First-principles data

| Formula | Theory | Result |
|---|---|---|
| Σ3(111) GB in Cu with a vacancy at the large-volume site and S substituting for Cu at the small-volume site, in a 4× supercell | PET-MAD (a learned potential) | segregation energy per point defect -0.0975 eV; interfacial energy of the grain boundary 0.744 J m-2; GB expansion e_GB 1.02 Å |
| oxygen adlayer on a Ni(111) slab strained by +4.8% | PET-MAD (a learned potential) | O adatom adsorption energy (1/4 ML) -3.79 eV; differential O chemisorption energy (1/4 → 1/2 ML) -3.07 eV; differential O chemisorption energy (1/2 → 1 ML) -1.55 eV; perpendicular O–substrate stretch at θ = 1/4 ML 486 cm^-1 |
| sulfur moving along Si(I)–Si(I)–O at the +4.0%-strained interface between (110) silicon and SiO2 (model D, entry 17 with Si–Si bond length of 2.40 Å and Si–O–Si bond angle of 128°) | DFT-HSE06 | final-state energy relative to the initial state of the hop 2.35 eV; E_mig 3.75 eV |
| Al jump along Si(0)–Si(II)–O at a rough interface between Si(001) and SiO2 (case 55, Si–Si distance 2.44 Å, Si–O–Si angle 160°) | PET-MAD (a learned potential) | formation energy referenced to the atom in crystalline Si 1.47 eV; final-state energy relative to the initial state of the hop 0.092 eV |